Computed values

## amorphous InGaZnO<sub>4</sub> quenched at 3 K/ps, In atom (with a share of the trapped electrons; neighbours O at 2.05, 2.20 and 2.29 Å; H at 1.79 Å; nearest metal In at 2.85 Å; 1.79 Å from the defect) at an O vacancy with one H 2.9 Å away (charge -1; as H on metal; the missing O was bonded to 3 In; the metals nearest to the vacant site are In at 1.9 Å, In at 1.9 Å, In at 2.0 Å, Zn at 2.9 Å and Ga at 3.5 Å)
LAK ΔSCF on r2SCAN geometries results
remark: not checked against measurements; a learned potential made the glass; metals trap two of the electrons, and in HSE06 such forms are almost never as stable as charge +1; includes a lasting rearrangement of the glass; without the cell's charged background, about 0.2 eV higher per unit of positive charge
In 3d BE shift vs. mean In BE of the defect-free film: -0.28 eV